First-principles data

SevenNet-0 (machine-learned potential) gives Ga4Sb3As (P-43m) a cell volume per atom of 28.4 A^3/atom.
r2SCAN gives Sb substituting for S (site 1 of 2) in a sheet of Ge2SSe (25% Sb) a work function Φ of 4.46 eV.